Crystal	Space group	System	Method	Result	expt.
Ag16Mg8Ge7O28(CO4)	I-4	-	r²SCAN	ρ_calc 5.72 g/cc; energy above the convex hull of competing phases 70 meV/atom; atomization energy per atom 4.32 eV per atom	-
NaSi₂N₃	Cmc2₁, #36	-	r²SCAN	ρ_calc 3.18 g/cc; energy above the convex hull of competing phases -132 meV/atom; atomization energy per atom 5.35 eV per atom	-
Cu₂HgSiSeS₃	Cm, #8	-	r²SCAN	ρ_calc 5.52 g/cc; energy above the convex hull of competing phases 30 meV/atom; atomization energy per atom 3.49 eV per atom	-
Ba₃SnO₅	I4/mcm, #140	-	r²SCAN	ρ_calc 6.10 g/cc; energy above the convex hull of competing phases 111 meV/atom; atomization energy per atom 5.15 eV per atom	-
B₆C	R3̄m, #166	-	r²SCAN	ρ_calc 2.36 g/cc; energy above the convex hull of competing phases 54 meV/atom; atomization energy per atom 6.44 eV per atom; density of states at the Fermi energy 0.08 per eV per atom	-
ErAgTe₂	P4̄2₁m, #113	-	r2SCAN+rVV10	ρ_calc 7.68 g/cc; energy above the convex hull of competing phases 1 meV/atom	density = 7.6 g/cm³ (tetragonal, AgGdTe2 type, single crystal, X-ray)
Ti₃RhN	Cmcm, #63	-	r²SCAN	ρ_calc 6.47 g/cc; energy above the convex hull of competing phases -7 meV/atom; atomization energy per atom 6.05 eV per atom; density of states at the Fermi energy 0.40 per eV per atom	-
HgNi₃O₆	C2/m, #12	-	r²SCAN	ρ_calc 6.42 g/cc; atomization energy per atom 4.03 eV per atom; density of states at the Fermi energy 0.34 per eV per atom	-
ordered Sr₀.₇₅Ca₀.₂₅S	Cmmm, #65	-	r2SCAN+rVV10	ρ_calc 3.42 g/cc; energy above the convex hull of competing phases 14 meV/atom; atomization energy per atom 5.02 eV per atom	-
CoPt₁₅Se₁₆	Fmmm, #69	-	r²SCAN	ρ_calc 10.25 g/cc; energy above the convex hull of competing phases 33 meV/atom; atomization energy per atom 4.43 eV per atom	-
In7Ga24AlN32	P-43m	-	r2SCANh	ρ_calc 6.33 g/cc; energy above the convex hull of competing phases 53 meV/atom	-
monoclinic Cu₂O(SeO₃)	-	-	r²SCAN	ρ_calc 5.08 g/cc; energy above the convex hull of competing phases -3 meV/atom; atomization energy per atom 3.89 eV per atom	-
Zr2As3Se	P-4m2	no spin	r²SCAN	ρ_calc 6.83 g/cc; atomization energy per atom 4.66 eV per atom; density of states at the Fermi energy 0.272 per eV per atom	-
Fe₄CoAl₅	P4/mmm, #123	-	r²SCAN	ρ_calc 5.63 g/cc; energy above the convex hull of competing phases 15 meV/atom; atomization energy per atom 4.42 eV per atom; density of states at the Fermi energy 0.22 per eV per atom	-
NaTmTi₂O₆	Pmn2₁, #31	-	HSE06+D3	ρ_calc 6.10 g/cc; energy above the convex hull of competing phases -6 meV/atom	-
La3GaO6	Cmc21	-	r2SCAN+rVV10	ρ_calc 6.18 g/cc; energy above the convex hull of competing phases 2 meV/atom; atomization energy per atom 6.67 eV per atom	-
Ag3MnF7	P4/mnc	-	r2SCAN+rVV10	ρ_calc 5.88 g/cc; energy above the convex hull of competing phases 15 meV/atom; atomization energy per atom 3.64 eV per atom	-
SrBi₂O₆	P3̄1m, #162	-	r²SCAN	ρ_calc 6.92 g/cc; energy above the convex hull of competing phases 21 meV/atom; atomization energy per atom 4.09 eV per atom	-
MoCo23Rh24As24	Pm	-	r²SCAN	ρ_calc 10.10 g/cc; energy above the convex hull of competing phases 130 meV/atom; atomization energy per atom 4.59 eV per atom; density of states at the Fermi energy 0.55 per eV per atom	-
LN-type ZnTiO₃	-	-	r²SCAN	ρ_calc 5.22 g/cc; energy above the convex hull of competing phases 35 meV/atom; atomization energy per atom 5.55 eV per atom	ZnTiO3 (R-3): density = 5.12 g/cm³ (298 K)
Ba₈Sr₇Bi₈ZnIn₈O₄₈	P1, #1	-	B3LYP	ρ_calc 7.08 g/cc	-
Y2MoTe3O12	Pnma	-	r2SCAN+rVV10	ρ_calc 5.64 g/cc; energy above the convex hull of competing phases -26 meV/atom; atomization energy per atom 5.38 eV per atom	-
Li₂ScIn₂	R3̄m, #166	-	r²SCAN	ρ_calc 4.51 g/cc; energy above the convex hull of competing phases 139 meV/atom; atomization energy per atom 2.69 eV per atom; density of states at the Fermi energy 0.53 per eV per atom	-
NaCaMnO₄	Pnma, #62	-	r2SCAN+U	ρ_calc 3.08 g/cc; energy above the convex hull of competing phases 12 meV/atom	-